Simulation summary

Compound & System & Method & Remark & Result \\
\hline
CuAu-type In0.5Ga0.5As & Be_{Ga}-Si_{In} pair, In and Ga in alternate (001) planes (the real alloy is mostly random), charge 0, atom: Be with 4 As at 2.29 to 2.41 Å, part of the defect & HSE06 ΔSCF on r2SCAN geometries & such values missed their lab check, which had only other elements; one k-point can split like atoms by about 0.3 eV & core-level Be 1s binding-energy shift (relative to Be on Ga's site at charge -1) 0.34 eV \\
h-BN & Be_{B}-C_{B} pair, at the measured lattice, charge 0, atom: Be with 3 N at 1.53 to 1.59 Å, part of the defect & PBEsol ΔSCF on r2SCAN geometries & such values missed their lab check, which had only other elements & core-level Be 1s binding-energy shift (relative to Be on B's site at charge -1) 1.39 eV \\
monoclinic Ga2O3 & Be_{Ga}-Cl_{O} pair, charge 0, on the Ga site with 4 O at 1.84 to 1.87 Å and the O site with 3 Ga at 1.84 to 1.94 Å, atom: Be with 3 O at 1.59 to 1.63 Å and 1 Cl at 2.21 Å, part of the defect & PBEsol ΔSCF on r2SCAN geometries & such values missed their lab check, which had only other elements & core-level Be 1s binding-energy shift (relative to Be on Ga's site at charge -1) 0.52 eV \\
ZB GaAs & Be_{Ga}-O_{As} pair, charge 0, atom: Be with 3 As at 2.21 Å, part of the defect & PBEsol ΔSCF on r2SCAN geometries & such values missed their lab check, which had only other elements; one k-point can split like atoms by about 0.3 eV; less sure, as charge may have moved towards the hole & core-level Be 1s binding-energy shift (relative to Be on Ga's site at charge -1) 0.66 eV \\